amorphous 1:3:6 indium-gallium-zinc oxide, Zn atom (bonded to 4 O; 2.65 Å from the defect) at interstitial H (charge -1; as a hydroxyl; nearest metals Zn at 2.6 Å, Zn at 2.7 Å, Zn at 2.9 Å, Ga at 3.0 Å and In at 3.2 Å) by r2SCAN (remark: not checked against measurements; a learned potential made the glass; it may ionize in a larger cell; metals trap two of the electrons, and in HSE06 such forms are almost never as stable as charge +1; without the cell's charged background, about 0.2 eV higher per unit of positive charge; with the core hole its sign may differ) → initial-state Zn 1s binding energy relative to the average for zinc in the defect-free film -0.16 eV, initial-state Zn 1s core-level shift (CLS) from the same atom's binding energy in the pristine structure -0.22 eV